YBeAlO4 (space group Pnma), interstitial Cu by the study of a defect (r²SCAN, against HSE06's band edges) => E_form (mid-gap Fermi level, growth conditions favoring the defect) 3.56 eV, interstitial incorporation energy of copper from its elemental phase, with the Fermi level at the centre of the band gap 3.56 eV
GeSi13C14 (space group Pmm2), V_C center by the study of a defect (r²SCAN+rVV10, against HSE06's band edges) => E_form (mid-gap Fermi level, growth conditions favoring the defect) 2.62 eV
Al2GaZn2Cd2Cu3Te8Se2 (space group C2), H_i center by the study of a defect (r²SCAN, against HSE06's band edges) => E_form (mid-gap Fermi level, growth conditions favoring the defect) 1.94 eV
olivine-type Mg2SiS4, Li_Mg center by the study of a defect (r²SCAN+rVV10, against HSE06's band edges, with one trapped carrier's self-interaction removed) => E_form (mid-gap Fermi level, growth conditions favoring the defect) -0.26 eV
GaMgSrLiSe4 (space group I-4), K_Sr center by the study of a defect (r²SCAN, against HSE06's band edges, with one trapped carrier's self-interaction removed) => E_form (mid-gap Fermi level, growth conditions favoring the defect) -0.25 eV
Cu6Mg6Sr6Ba3As4P8 (space group C2/m), V_Cu center by the study of a defect (r²SCAN, against HSE06's band edges) => E_form (mid-gap Fermi level, growth conditions favoring the defect) -0.17 eV
SnPbK2I2Cl4 (space group P2_1/c), S_Cl center by the study of a defect (r²SCAN+rVV10, against HSE06's band edges, with one trapped carrier's self-interaction removed) => E_form (mid-gap Fermi level, growth conditions favoring the defect) 0.39 eV
Cu2BaGeSe4 (space group P3_121), As_Se center by the study of a defect (r²SCAN, against HSE06's band edges) => E_form (mid-gap Fermi level, growth conditions favoring the defect) 0.89 eV, photon energy at the acceptor emission maximum 0.70 eV
GaWO4F (space group C2/c), interstitial H by the study of a defect (r²SCAN, against HSE06's band edges) => E_form (mid-gap Fermi level, growth conditions favoring the defect) 0.07 eV
Bi2Te3 (space group R-3m), interstitial H by the study of a defect (r²SCAN+rVV10, against HSE06's band edges) => E_form (mid-gap Fermi level, growth conditions favoring the defect) 1.50 eV
YLu3S6 (space group Fdd2), Mg_Lu center by the study of a defect (r²SCAN, against HSE06's band edges, with one trapped carrier's self-interaction removed) => E_form (mid-gap Fermi level, growth conditions favoring the defect) 0.58 eV
Bi2Ba7KSbTe3 (space group P1), V_Te center by the study of a defect (r²SCAN+rVV10, against HSE06's band edges) => E_form (mid-gap Fermi level, growth conditions favoring the defect) 0.93 eV
Cd2SiS4 (space group I-42m), P_S center by the study of a defect (r²SCAN+rVV10, against HSE06's band edges) => E_form (mid-gap Fermi level, growth conditions favoring the defect) 1.29 eV
Zn3Te2Se (space group Cc), Sb_Te center by the study of a defect (r²SCAN+rVV10, against HSE06's band edges, with one trapped carrier's self-interaction removed) => E_form (mid-gap Fermi level, growth conditions favoring the defect) 0.26 eV
Ca3P2 (space group C2/m), Na on Ca's site by the study of a defect (r²SCAN, against HSE06's band edges, with one trapped carrier's self-interaction removed) => E_form (mid-gap Fermi level, growth conditions favoring the defect) 0.52 eV
Sn3Ca4Te7 (space group R-3m), H_i center by the study of a defect (r²SCAN+rVV10, against HSE06's band edges) => E_form (mid-gap Fermi level, growth conditions favoring the defect) 1.59 eV